At the mTASK level, BiSb3P4S4 (space group P1, No. 1) shows an orientationally averaged effective hole mass (harmonic average) of 0.487 m_e.
At the r2SCAN+D3(BJ) level, Ga6AlInAs6Sb2 (space group Pm) (remark: doubtful: the gap is so narrow that the bands may be inverted) shows an orientationally averaged effective hole mass (harmonic average) of 0.096 m_e.
At the GGA-PBEsol level, K2NH5 (space group Cm, No. 8) (remark: doubtful) shows an orientationally averaged effective hole mass (harmonic average) of 3.973 m_e.
According to r²SCAN, Zr5GeN8 (space group I-4, No. 82) has an orientationally averaged effective hole mass (harmonic average) of 1.335 m_e.